First-principles data

At the r²SCAN level, Sc<sub>4</sub>GeSe<sub>2</sub>S in P2/m shows a mean atomic volume of 19.9 Å³/atom.

At the r²SCAN level, Sr<sub>2</sub>CaRh<sub>4</sub>As<sub>3</sub> in P-4m2 shows an absolute value of the nuclear quadrupole coupling constant of calcium of 2.97 MHz and a highest Ca NQR frequency of 0.637 MHz.